Computed values

crystal, symmetry, system, functional, result
InSnBi, F-43m, "(110) surface, 12.9 Å film", r2SCAN, work function Φ 4.2 eV
ordered Sn0.3Ge0.3Si0.4, Cm, "neutral germanium self-interstitial, 30 atoms/cell", r2SCAN, largest displacement magnitude among host-lattice atoms 0.375 angstrom
Sc4RhCu2Ga, R-3m, "(10-10) slab, film 6.6 angstroms in thickness", SG4, work function Φ 3.4 eV
TiNbMo2N4, P-6m2, "neutral niobium-on-molybdenum antisite defect, 32 atoms/cell", PBEsol, average outward relaxation of the first-neighbor shell around the defect 0.018 angstrom; largest displacement magnitude among host-lattice atoms 0.021 angstrom